At the transition-state theory on optB88-vdW//r²SCAN+rVV10 (no better than guessing on published processes) level, the initial uptake of tricarbonyl(2,3-dimethylbutadiene)ruthenium with no inhibitor on bare WC(0001), ending in W versus methylated amorphous SiO2 (a model of SiOCH), with 2.8 Si-CH3 and 1.4 OH per nm² (precursor partial pressure 10 Pa) (remark: r2SCAN+rVV10 missed its lab check on sticking probabilities; first steps on ideal surfaces, not a film's selectivity; one patch of a glass that a learned potential made; the limits are for a further step that takes 1 s or no time; the slab may have a lower form; this approach missed its lab check on selectivity; uptake on SiOCH may be too low; uptake on WC(0001) may be too high) shows a log₁₀ of uptake rate on WC(0001) over SiOCH (lower limit, 250 °C) of 9.7, a log₁₀ of uptake rate on WC(0001) over SiOCH (lower limit, 350 °C) of 9.2, an upper bound of the log10 uptake-rate ratio of WC(0001) to SiOCH at 250 °C of 11.5 and an upper bound of the log10 uptake-rate ratio of WC(0001) to SiOCH at 350 °C of 11.7.